Calculated properties

PBEsol run on Nb in Im-3m, Ru_Nb at the 71° mixed 1/2⟨111⟩ dislocation, 1/2⟨111⟩(110) slip system, dislocation line along ⟨111⟩, one defect every 8.5 Å along the dislocation (remark: the same calculation in r2SCAN missed its lab check in other metals) finished: E_b to the dislocation, positive if attractive = 0.15 eV
ωB97X-D3(BJ) run on reactant complex (RC) of the protolysis BBr3(g) + CH3CH2OH(g) → BBr2OCH2CH3(g) + HBr(g), spin-zero state finished: entropy change from the isolated reactants at 298 K and 1 bar = -161.1 J/(mol K), sum of Hirshfeld charges on the atoms of the first reactant = -0.38 e
RPBE//r²SCAN+rVV10 run on bare anatase TiO2(101), reaction Zr(NMe2)4 → Zr(NMe2)3* + NMe2* (dissociative adsorption), 1.16 nm² cell (remark: r2SCAN+rVV10 missed its lab check on barriers; a higher saddle may lie on the way; crowded by its periodic images; the saddle covers only a later part of the step) finished: transition-state energy above the adsorbed reactants = 0.20 eV, E_TS relative to the separated reactants = 0.60 eV, overall barrier E_b (biggest climb from any state to a downstream state in the energy diagram) = 0.60 eV
DD-PBE0 on HSE06 geometries run on HfZrO4 in Pc, defect pair of W on the Hf site and Y on the Hf site, polar orthorhombic phase, Hf and Zr in alternate (001) planes, charge 0, spin 1/2, about C1 symmetry, nucleus: O with 1 W at 1.89 Å, 1 Zr at 2.21 Å and 1 Y at 2.35 Å, 1.89 Å from the atom with the most spin finished: ¹⁷O A_iso = -0.63 MHz, anisotropic ¹⁷O hyperfine coupling constant b (A∥ = a + 2b) = -11.3 MHz, quadrupolar coupling constant χ of oxygen-17 = 3.79 MHz, atomic spin population (Voronoi partitioning) = 0.069 electrons
r²SCAN+rVV10//rev-vdW-DF2 run on CH4(ads) → CH3(ads) + H(ads) on NbSi2(10-12) (Si termination, Si precoverage 15.6 nm⁻²), slab cell with a surface area of 1.53 nm² (remark: the same calculation in rev-vdW-DF2 missed its lab check on clean surfaces' barriers; the layer has a lower arrangement that the search missed; the layer is metastable) finished: apparent activation energy relative to the gas-phase reactant = 1.73 eV, difference in gas-referenced transition-state energy between the covered and clean surfaces (covered − clean) = 0.89 eV
HSE06 ΔSCF on r²SCAN+rVV10 geometries run on hydroxylated m-ZrO2(001) at a bridging OH coverage of 7.5 nm⁻², C atom (in C8H24N4Ta; bonded to 3 H and N; one of 8 alike) of the adsorbed product of the step O-H* + Ta(NMe2)5 → O-Ta(NMe2)4* + HNMe2, coverage = 0.93/nm2 (remark: not checked against measurements; the product may have lower forms) finished: core-level C 1s binding-energy shift relative to C bonded to 3 H and N in gaseous Ta(NMe2)5 = -0.33 eV
r2SCAN run on TaAs in I41md, free-standing 0.59 nm thick (001) film, 4 atomic layers, unlike faces with the top one Ta-terminated, with 8.4 O atoms/nm² adsorbed in an ordered layer on the top face, 300 K, current along the less conductive in-plane <100> axis (remark: not checked against measurements) finished: ballistic conductance per unit width at E − E_F = -0.2 eV = 2.59 G₀/nm, ballistic conductance per unit width at E − E_F = -0.1 eV = 2.43 G₀/nm, ballistic conductance per unit width at E − E_F = +0.1 eV = 2.84 G₀/nm, ballistic conductance per unit width at E − E_F = +0.2 eV = 2.99 G₀/nm
rev-vdW-DF2 run on hydroxyl-covered (0001) facet of hexagonal-phase La2O3 (10.0 OH/nm²), band of the rock of CH3 bonded to Si (the higher in wavenumber of 2 such; 3 modes per cell) at the reacting site after the step O-H* + SiMe3(NMe2) → O-SiMe3* + HNMe2, 1.2 nm² per periodic cell (remark: not checked against measurements; one of several forms of this termination; the product may have lower forms) finished: IR band intensity per simulation cell (electric field along the surface normal) = 2.6 km/mol
HSE06 (partly with r²SCAN force constants) + T-matrix run on ZnO, B on the O site, charge state +3, B relaxed off-center, resembling an interstitial–vacancy pair (remark: not checked against measurements; the defect's scattering is probably a little low; a charged defect's resonance can depend on the cell's size; from a small supercell, whose images affect the defect strongly; the force constants are rough) finished: f_res,min from the phonon scattering phase shifts, sharp or broad resonance = 1.6 THz
HSE06 ΔSCF on r²SCAN+rVV10 geometries run on α-cristobalite SiO2(101) surface with 4.9 single silanol groups per nm², W atom (in C2H5Cl3W; bonded to C and 3 Cl, and to O of the surface) of the adsorbed product of the step O-WCl4* + BEt3 → O-WEtCl3* + BEt2Cl (earlier: WCl5 binds at O-H and loses Cl as HCl), coverage = 0.61/nm2 (remark: not checked against measurements; the product may have lower forms; about the mean of a spin-split line; less sure for a transition metal in a compound) finished: W 4f7/2 binding energy shift relative to W bonded to 6 F in gas-phase WF6 = -5.43 eV
B3LYP-D4/C-PCM run on first intermediate in the aqueous cleavage of the Si-Si bond of SiH(OH)2-SiH3 (a cluster model of silicon) by water (helped by NH3), 3 further explicit waters, etchant at 1 mol/L, associative path; at this point: adduct finished: silicon–silicon separation along the bond to the leaving group = 2.360 Å
r²SCAN molecular dynamics run on bare Ru(0001), one impact of a neutral 25 eV F atom, incident along the normal, on a line that passes 0.77 Å from Ru at the top and 1.30 Å from Ru 2.0 Å below the top, slab at 0 K, depths below the host's highest atom, negative above it (remark: one trajectory, not a mean) finished: depth of the projectile at t = 0.5 fs = -2.86 Å, depth of the projectile at t = 4.3 fs = -2.23 Å, depth of the projectile at t = 8 fs = -1.60 Å, depth of the projectile at t = 12.9 fs = -0.91 Å, depth of the projectile at t = 18.4 fs = -0.79 Å, depth of the projectile at t = 23.4 fs = -0.89 Å
LDA run on bilayer of PtSSe (S-Pt-Se from the bottom) in AbC BaC stacking, anion positions in capital letters, lowest atomic plane first (remark: not checked against measurements) finished: energy difference relative to the AbC AcB stacking configuration = -15.74 meV per unit cell, vertical separation between the closest atomic planes of neighboring layers = 2.610 Å, electrostatic potential jump from the vacuum below to the vacuum above = 968.7 mV, ω_shear (rigid layers) = 22.5 cm^-1, layer-breathing mode (LBM) frequency for rigid layers = 33.4 cm^-1
r2SCAN run on amorphous Ga-Zn oxide (Ga:Zn = 2:1), O atom (bonded to 3 Ga; 3.67 Å from the defect) at an O vacancy (charge +2; the missing O was bonded to 3 Ga; nearest metals Ga at 1.7 Å, Ga at 1.9 Å, Ga at 2.5 Å, Ga at 3.3 Å and Zn at 3.3 Å) (remark: such values missed their lab check; a learned potential made the glass; includes a lasting rearrangement of the glass) finished: ¹⁷O quadrupolar coupling constant C_Q = 3.73 MHz, quadrupole asymmetry parameter η = 0.16
r2SCAN run on amorphous In-Ga-Zn oxide (In:Ga:Zn = 1:3:6), O atom (bonded to 1 In, 1 Ga and 2 Zn; 3.90 Å from the defect) at interstitial H (charge +1; as a hydroxyl; nearest metals Zn at 2.5 Å, Zn at 2.5 Å, Zn at 2.6 Å, Ga at 3.1 Å and In at 3.6 Å) (remark: such values missed their lab check; a learned potential made the glass; includes a lasting rearrangement of the glass) finished: ¹⁷O quadrupolar coupling constant C_Q = 2.47 MHz, quadrupole asymmetry parameter η = 0.77
DLPNO-CCSD(T)/CBS//B3LYP-D4 plus ωB97M-V/SMD solvation run on Si-Si bond oxidation in an aqueous medium with ClO⁻ as the oxidant (silicon represented by a SiH2F-SiH3 cluster), reactants plus 3 explicit H2O, etchant conc. 1 M, multistep oxidative route (remark: this method missed its lab check; no saddle was found, so a constrained structure stands in for it) finished: ΔG of TS1 for Si-O bond formation at 25 °C with respect to the separate reactants = 44.6 kJ mol⁻¹
rev-vdW-DF2//r²SCAN+rVV10 run on Ge(110):H (one H per top Ge atom) after 0.7 nm⁻² of the H is displaced by Br, reaction H(surface) + HBr(g) → Br(surface) + H2(g), 1.36 nm² slab cell (remark: r2SCAN+rVV10 missed its lab check on metals) finished: integral reaction energy at this coverage, averaged from zero coverage = -0.93 eV
PW6B95-D3(BJ)//ωB97X-D3(BJ) run on gas-phase conversion of CrO2Cl2 to CrO2ClI via protonolysis by HI with release of HCl (remark: the same calculation in ωB97M-V missed its lab check on transition metals' reaction enthalpies) finished: enthalpy change from reactants to products at 298 K = -15.1 kJ mol⁻¹
HSE06-D3(BJ)//r²SCAN+rVV10 with a ωB97M-V cluster correction run on otherwise hydrogen-covered (110) surface of silicon, reaction SnH3* + H* → SnH2* + H2(g) (elimination from an adsorbed fragment; the group's H leaves with the other site's H) at two bonded surface atoms (Si-SnH3 and Si-H), A_cell = 1.25 nm² (remark: not checked against measurements; the path's product lies well above the lowest) finished: reverse energy barrier from the product state before desorption = 0.24 eV
r2SCAN run on WSi2 in I4/mmm, Pd impurity, chemical potentials bounded by the elemental phases or spontaneous vacancy formation, competing compounds not considered (remark: this method missed its lab check; may not be converged with the cell's size; this route is in doubt) finished: equilibrium activation energy for diffusion by the W vacancy mechanism, relative to its most stable site (W-rich limit) = 10.44 eV, activation energy for Si-vacancy-mediated diffusion at equilibrium under W-rich conditions, referenced to the most stable site = 2.49 eV, activation energy for W-vacancy-mediated diffusion at equilibrium under Si-rich conditions, referenced to the most stable site = 8.89 eV, equilibrium activation energy for diffusion by the Si vacancy mechanism, relative to its most stable site (Si-rich limit) = 3.74 eV
HSE06 run on alpha-Al2O3 in R-3c, Ru interstitial, charge +3, spin 1/2, about C1 symmetry, nucleus: O with 3 Al at 1.86 to 2.08 Å and 1 Ru at 1.93 Å, 1.93 Å from the atom with the most spin finished: ¹⁷O HFC principal value A_ii (lowest in magnitude) = 4.78 MHz, ¹⁷O A-tensor eigenvalue of intermediate magnitude = 7.17 MHz, oxygen-17 hyperfine interaction tensor eigenvalue farthest from zero = -16.5 MHz, core contribution to the ¹⁷O Fermi contact term = 4.12 MHz
LAK ΔSCF on r²SCAN geometries run on amorphous InGaZnO_x (In/Ga/Zn molar ratio 2/3/1), Ga atom (with a share of the trapped electrons; neighbours O at 1.85, 1.85 and 1.94 Å; nearest metal In at 2.70 Å; 1.68 Å from the defect) at an O vacancy with one H 2.5 Å away (charge -1; as H on metal; the missing O was bonded to 2 In, 1 Ga and 1 Zn; the metals nearest to the vacant site are In at 1.6 Å, Ga at 1.7 Å, Zn at 2.3 Å, In at 2.6 Å and In at 3.5 Å) (remark: not checked against measurements; a learned potential made the glass; metals trap two of the electrons, and in HSE06 such forms are almost never as stable as charge +1; without the cell's charged background, about 0.2 eV higher per unit of positive charge) finished: E_B(Ga 2p) − ⟨E_B(Ga 2p, defect-free film)⟩ = -0.91 eV
r2SCAN run on Ti2N in P4_2/mnm, Fe diffusing interstitially finished: magnetic moment of Fe in the lowest-energy state = 0.55 μ_B, ground-state relaxation volume = 9.4 Å3, shortest Fe-Ti distance in the lowest-energy state = 2.07 Å, shortest Fe-N distance in the lowest-energy state = 2.22 Å
r2SCAN run on NbOI2-type monolayer NbOI2, ε = +4% along the M–O chain direction, halogen-bridged axis held fixed, relaxed from a polar initial structure (remark: not checked against measurements) finished: σ^2D along the metal–oxygen chain axis (positive if tensile) = 2.34 N/m, in-plane 2D stress along the halogen-bridged direction (positive = tensile) = 0.18 N/m
binary-encounter-Bethe (BEB) theory on G0W0 levels//ωB97X-D3(BJ) run on gaseous ZrCl3(NSi2H6), name: trichloro(disilylamido)zirconium (remark: not checked against measurements) finished: 100 eV total electron ionisation (EI) cross-section = 23.5 Å², 200 eV total electron ionisation (EI) cross-section = 18.1 Å², 500 eV total electron ionisation (EI) cross-section = 10.3 Å², 1000 eV total electron ionisation (EI) cross-section = 6.18 Å²
r²SCAN ΔSCF on r²SCAN+rVV10 geometries run on bare Ta(110), C atom (in C5H12AlO; bonded to H, O and 2 C) of reacted AlMe2(OiPr) (split into C5H12AlO (on Ta) and H (on Ta)), coverage 0.81 per nm² (remark: not checked against measurements; other products may be lower) finished: core-level C 1s binding-energy shift (relative to C bonded to H, O and 2 C in gaseous AlMe2(OiPr), after adding the adsorbate-free surface's work function) = -0.29 eV, initial-state part of the C 1s shift (relative to C bonded to H, O and 2 C in gaseous AlMe2(OiPr), after adding the adsorbate-free surface's work function) = 2.07 eV, final-state (screening) part of the C 1s shift (relative to C bonded to H, O and 2 C in gaseous AlMe2(OiPr), after adding the adsorbate-free surface's work function) = -2.36 eV
LDA run on rock-salt SrO with 2 Mg for Sr in 16 formula units, one quasi-random cell, stress-free, space group Cm, pseudocubic axes a ≤ b ≤ c, single domain at 0 K and fixed strain (remark: the same calculation in r2SCAN+rVV10 missed its lab check) finished: smallest principal static dielectric constant ε_s,min = 19.4, intermediate principal static dielectric constant = 20.3, largest eigenvalue of the static dielectric tensor = 39.1
r²SCAN+rVV10//rev-vdW-DF2 run on reaction Ti(N(CH3)2)2Cl* → Ti(N(CH3)2)2* + Cl* on Si/Ti-terminated C54-TiSi2(131) (axes a < b < c) (remark: this method puts whole depositions too far uphill) finished: surface reaction energy ΔE, each adsorbate in its own cell = 0.10 eV
optB88-vdW//rev-vdW-DF2 run on CF2O(ads) → CF2(ads) + O(ads) on the Ir(100) surface (remark: not checked against measurements) finished: surface reaction energy ΔE, each adsorbate in its own cell = -0.25 eV
harmonic transition-state theory on RPBE//rev-vdW-DF2 run on surface step Al(CH3)2Cl(ads) → Al(CH3)Cl(ads) + CH3(ads) on Al/Co-terminated CoAl(110) with a preadsorbed CO coverage of 6.6 nm⁻², slab cell with a surface area of 0.91 nm² (remark: the saddle has no imaginary mode on a rigid slab; the layer rearranges into a higher form than its reference, and a lower one may exist; may be too fast, as any rise to the separated fragments isn't counted) finished: log10(reaction probability per collision from the gas) at 300 °C, site blocking by the layer ignored = -16.9
LAK on r²SCAN geometries run on a-GaZnO (Ga:Zn = 1:5), H atom (neighbours Zn at 1.63 Å (which has 3 O), Zn at 1.68 Å (3 O); nearest O at 2.56 and 2.61 Å) at an O vacancy holding two H (charge 0; as two H on metals; the missing O was bonded to 1 Ga and 3 Zn; nearest metals Ga at 1.6 Å, Zn at 2.1 Å, Zn at 2.2 Å, Zn at 3.0 Å and Zn at 3.5 Å) (remark: such values missed their lab check, which had only other elements; a learned potential made the glass; includes a lasting rearrangement of the glass) finished: ²H C_Q = 0.054 MHz, quadrupole asymmetry parameter η = 0.71
LC-ωPBE-D3(BJ)/SMD//B3LYP-D4 run on silicon nitride Si-N scission by HF2⁻ with NH4⁺ (aqueous, cluster model Si(NHSiH3)(OH)2-NHSiH3), explicit solvation by 3 extra waters, 1 molar etchant in preassociated form, associative channel (remark: this method missed its lab check) finished: G(product complex) − G(separated reactants) at 25 °C = -14.5 kJ mol⁻¹